Within r2SCAN+rVV10, β-Si3N4(0001) with 6.0 F and 6.0 NH per nm², after replacing 0.7 N per nm² by 3 F each (1.50 nm² cell) (remark: a rebuilt layer, which a real surface needn't reach; from a provisional projection) is found to have a mean ICOHP in the starting surface of the silicon–nitrogen back bonds that remain intact, surface Si subsequently bonded to 1 added F of -8.06 eV and an ICOHP_avg,after of retained Si–N back bonds for surface Si coordinated by 1 added F of -8.37 eV.
initially bare AlN(10-10), after adsorbing 13.0 Cl per nm² (0.93 nm² cell) was studied in r2SCAN+rVV10 (remark: a rebuilt layer, which a real surface needn't reach; from a provisional projection), where its mean ICOHP in the starting surface of the aluminum–nitrogen back bonds that remain intact, surface Al subsequently bonded to 1 added Cl equals -5.91 eV and its ICOHP_avg,after of retained Al–N back bonds for surface Al coordinated by 1 added Cl equals -5.64 eV.